Calculated properties

compound & case & functional & remark & thermochemical threshold at 0 K [eV] \\
\hline
gas-phase dissociative ionization e⁻ + GaBr3(PMe3) → GaBr3 + PMe3⁺ + 2 e⁻ & - & B2GP-PLYP-D3(BJ)//ωB97X-D3(BJ) & not checked against measurements & 9.33 \\
the gas-phase dissociative ionization e⁻ + Ru(C6H6)(chd) → Ru(C6H6)⁺ + chd + 2 e⁻ & chd: 1,3-cyclohexadiene & PBE0-D3(BJ)//ωB97X-D3(BJ) & not checked against measurements & 9.78 \\
reaction ReO(OH)(g) + e⁻ → ReO⁺(g) + OH⁻(g) + e⁻ & - & PBE0-D3(BJ)//ωB97X-D3(BJ) & not checked against measurements; a ground state's spin is unsure & 11.76 \\
gas-phase dissociative ionization e⁻ + WPhCl5 → WCl5 + Ph⁺ + 2 e⁻ & - & B2GP-PLYP-D3(BJ)//ωB97X-D3(BJ) & not checked against measurements & 9.99 \\
the gas-phase dissociative ionization e⁻ + TeCl → Te⁺ + Cl + 2 e⁻ & - & r2SCAN-D4//ωB97X-D3(BJ) & not checked against measurements & 11.75 \\
gas-phase dissociative electron attachment e⁻ + BHMe → BH + CH3⁻ & - & ωB97M-V//ωB97X-D3(BJ) & not checked against measurements & 3.51 \\
FeI2(CO)⁻ formation through loss of neutral CO in DEA to gaseous FeI2(CO)2 & - & PBE0-D3(BJ)//ωB97X-D3(BJ) & not checked against measurements; a ground state's spin is unsure & -2.14 \\
dissociative electron ionisation of an isolated CoS molecule into Co⁺, neutral S and 2 outgoing electrons & - & r2SCAN-D4//ωB97X-D3(BJ) & not checked against measurements & 11.93 \\
gas-phase dissociative electron attachment e⁻ + SiF3(dmae) → SiF3⁻ + dmae & dmae: 2-dimethylaminoethoxo & PBE0-D3(BJ)//ωB97X-D3(BJ) & not checked against measurements & 2.94 \\
the gas-phase dissociative ionization e⁻ + Ru(acac)(CO)2 → Ru(acac)(CO)⁺ + CO + 2 e⁻ & acac: acetylacetonato & B2GP-PLYP-D3(BJ)//ωB97X-D3(BJ) & not checked against measurements & 9.74 \\
gas-phase DI channel e⁻ + SiF2(SH) → 2e⁻ + SiF(SH)⁺ + F & - & ωB97M-V//ωB97X-D3(BJ) & not checked against measurements & 13.87 \\
the gas-phase dissociative ionization e⁻ + CHF2CH2 → CHF2 + CH2⁺ + 2 e⁻ & parent molecule: 2,2-difluoroethyl radical & ωB97M-V//ωB97X-D3(BJ) & not checked against measurements & 14.69 \\